First-principles data

When Ga substituting for Pt in Fe4Pt (I4/m) (1 in 5) is calculated with HSE06 (remark: doubtful: it includes the strain energy of another functional's geometry), the substitution energy is 0.63 eV.
We ran r²SCAN on In substituting for Tl in Y3Tl (R-3m) (under +0.75% of biaxial strain in the (111) plane, 1 in 9) and found that its substitution energy is -0.40 eV.
When the S_Te defect in zirconium monotelluride (P-6m2, No. 187) (substitution level 1/18) is calculated with r²SCAN, the substitution energy is -0.93 eV.
We ran HSE06 on the P_As defect in BaMgAsF (P4/nmm, No. 129) (substitution level 1/8) (remark: doubtful: it includes the strain energy of another functional's geometry) and found that its substitution energy is 0.15 eV.
We ran PBEsol on the Au_Al defect in CsCl-type ruthenium aluminide (substitution level 1/16) and found that its substitution energy is 2.61 eV.
When As substituting for Se (site 1 of 2) in Tl2Hg3Se4 (C2/c) (1 in 16) is calculated with HSE06, the substitution energy is 1.77 eV.
When the Ru_Rh defect in RhBiSe (P213, No. 198) (substitution level 1/8) is calculated with SevenNet-0 (machine-learned potential), the substitution energy is 0.51 eV.
We ran HSE06 on the O_B defect (6-fold site) in ZrIr3B4 (P63/m, No. 176) (substitution level 1/16) and found that its substitution energy is 0.88 eV.
When the Pt_Ni defect in La2YNi (P4mm, No. 99) (substitution level 1/8) is calculated with r²SCAN+rVV10, the substitution energy is -1.95 eV.
We ran AM05 on the Cd_Pd defect in BaCa3Pd (Pm-3m, No. 221) (substitution level 1/8) (remark: doubtful: it includes the strain energy of another functional's geometry) and found that its substitution energy is 1.08 eV.
When Sn substituting for Bi in LaIn2BiTe4 (P2/m) (1 in 4) is calculated with MS1 (remark: doubtful: it includes the strain energy of another functional's geometry), the substitution energy is -0.17 eV.
When the Zr_Ti defect in HfTiCu2Ge4 (P4mm, No. 99) (substitution level 1/4) is calculated with r²SCAN+SOC (remark: doubtful: it includes the strain energy of another functional's geometry), the substitution energy is -0.59 eV.